r2SCAN with HSE06 band edges predicts that F at the O position in K<sub>2</sub>AgSb<sub>3</sub>O<sub>9</sub> (No. 201) (12f site at (0.61, 0.25, 0.25), most favorable growth conditions for the defect) (remark: further charges may be stable) has a formation energy E<sub>f</sub> of the defect with charge +1 for a Fermi level at the top of the valence band of -1.22 eV and a formation energy E<sub>f</sub> of the defect with charge -1 for a Fermi level at the top of the valence band of 4.29 eV.
r2SCAN+rVV10 with HSE06 band edges gives S vacancy in GeAsS (Pnna) (in the growth that favours it most) (remark: further charges may be stable) a formation energy E<sub>f</sub> of the defect with charge +2 for a Fermi level at the top of the valence band of 1.00 eV, a formation energy E<sub>f</sub> of the defect with charge +1 for a Fermi level at the top of the valence band of 1.22 eV, a formation energy E<sub>f</sub> of the defect with charge 0 for a Fermi level at the top of the valence band of 1.30 eV, a formation energy E<sub>f</sub> of the defect with charge -1 for a Fermi level at the top of the valence band of 3.11 eV and a formation energy E<sub>f</sub> of the defect with charge -2 for a Fermi level at the top of the valence band of 5.38 eV.
r2SCAN with HSE06 band edges gives a Lu vacancy defect in tetragonal scheelite LuNbO<sub>4</sub> (under the most favorable growth conditions for the defect) (remark: further charges may be stable) a formation energy E<sub>f</sub> of the defect with charge +2 for a Fermi level at the top of the valence band of 3.53 eV, a formation energy E<sub>f</sub> of the defect with charge +1 for a Fermi level at the top of the valence band of 4.82 eV, a formation energy E<sub>f</sub> of the defect with charge 0 for a Fermi level at the top of the valence band of 6.10 eV, a formation energy E<sub>f</sub> of the defect with charge -1 for a Fermi level at the top of the valence band of 7.30 eV and a formation energy E<sub>f</sub> of the defect with charge -3 for a Fermi level at the top of the valence band of 9.84 eV.
r2SCAN with HSE06 band edges gives a F interstitial in Pb<sub>2</sub>(SO<sub>4</sub>)F<sub>2</sub> (No. 15) (under the most favorable growth conditions for the defect) (remark: further charges may be stable) a formation energy E<sub>f</sub> of the defect with charge 0 for a Fermi level at the top of the valence band of 1.26 eV and a formation energy E<sub>f</sub> of the defect with charge -1 for a Fermi level at the top of the valence band of 2.19 eV.
r2SCAN+rVV10 with HSE06 band edges gives a Tl vacancy defect in Tl<sub>2</sub>GeSe<sub>3</sub> (No. 2) (2i site at (0.25, 0.18, 0.89), under the growth conditions most favorable for the defect) a formation energy E<sub>f</sub> of the defect with charge 0 for a Fermi level at the top of the valence band of 1.15 eV and a formation energy E<sub>f</sub> of the defect with charge -1 for a Fermi level at the top of the valence band of 1.17 eV.
r2SCAN with HSE06 band edges gives an O interstitial in yttrium gallium garnet (Y<sub>3</sub>Ga<sub>5</sub>O<sub>12</sub>) (under the most favorable growth conditions for the defect) (remark: further charges may be stable) a formation energy E<sub>f</sub> of the defect with charge +2 for a Fermi level at the top of the valence band of 1.64 eV, a formation energy E<sub>f</sub> of the defect with charge +1 for a Fermi level at the top of the valence band of 1.93 eV, a formation energy E<sub>f</sub> of the defect with charge 0 for a Fermi level at the top of the valence band of 3.14 eV, a formation energy E<sub>f</sub> of the defect with charge -1 for a Fermi level at the top of the valence band of 6.60 eV and a formation energy E<sub>f</sub> of the defect with charge -2 for a Fermi level at the top of the valence band of 9.94 eV.
r2SCAN with HSE06 band edges predicts that a Na vacancy defect in O3-NaRhO<sub>2</sub> (under the most favorable growth conditions for the defect) (remark: further charges may be stable) has a formation energy E<sub>f</sub> of the defect with charge -1 for a Fermi level at the top of the valence band of 1.52 eV.
r2SCAN+rVV10 with HSE06 band edges gives Sm on Th's site in TlCuThSe3 (Cmcm) (in the growth that favours it most) a formation energy E<sub>f</sub> of the defect with charge 0 for a Fermi level at the top of the valence band of 0.79 eV and a formation energy E<sub>f</sub> of the defect with charge -1 for a Fermi level at the top of the valence band of 0.82 eV.
r2SCAN+rVV10 with HSE06 band edges predicts that Ti at the Ta position in AgCu<sub>2</sub>TaSe<sub>4</sub> (No. 111) (under the most favorable growth conditions for the defect) has a formation energy E<sub>f</sub> of the defect with charge 0 for a Fermi level at the top of the valence band of 0.98 eV and a formation energy E<sub>f</sub> of the defect with charge -1 for a Fermi level at the top of the valence band of 1.24 eV.
r2SCAN with HSE06 band edges predicts that La at the Ca position in Sr<sub>3</sub>CaHf<sub>4</sub>O<sub>12</sub> (No. 6) (under the most favorable growth conditions for the defect) (remark: further charges may be stable) has a formation energy E<sub>f</sub> of the defect with charge +1 for a Fermi level at the top of the valence band of -4.94 eV.
r2SCAN with HSE06 band edges predicts that Ba vacancy in BaSc2Si3O10 (P21/m) (in the growth that favours it most) has a formation energy E<sub>f</sub> of the defect with charge +1 for a Fermi level at the top of the valence band of 4.09 eV, a formation energy E<sub>f</sub> of the defect with charge 0 for a Fermi level at the top of the valence band of 5.02 eV, a formation energy E<sub>f</sub> of the defect with charge -1 for a Fermi level at the top of the valence band of 5.41 eV and a formation energy E<sub>f</sub> of the defect with charge -2 for a Fermi level at the top of the valence band of 7.41 eV.
r2SCAN with HSE06 band edges predicts that a F interstitial in CsSbF<sub>6</sub> (No. 148) (under the most favorable growth conditions for the defect) has a formation energy E<sub>f</sub> of the defect with charge +1 for a Fermi level at the top of the valence band of 0.81 eV, a formation energy E<sub>f</sub> of the defect with charge 0 for a Fermi level at the top of the valence band of 2.25 eV and a formation energy E<sub>f</sub> of the defect with charge -1 for a Fermi level at the top of the valence band of 5.74 eV.